{"formula": "monoclinic HfO2", "sg": "P21/c", "case": "interstitial N, net spin 0 μB at charge +3 and 1 μB at charge +2", "xc": "DD-r2SCAN", "remark": "such values missed their lab check", "structural relaxation energy of the q = +3 state from the atomic positions of the q = +2 state [eV]": 1.33, "Huang–Rhys S of the final charge state +3 after a vertical transition at the geometry of charge state +2": 31, "effective vibrational energy ħΩ of the charge +3 state along the +3/+2 configuration coordinate [meV]": 37, "structural relaxation energy of the q = +2 state from the atomic positions of the q = +3 state [eV]": 1.47, "Huang–Rhys S of the final charge state +2 after a vertical transition at the geometry of charge state +3": 36, "effective vibrational energy ħΩ of the charge +2 state along the +3/+2 configuration coordinate [meV]": 36}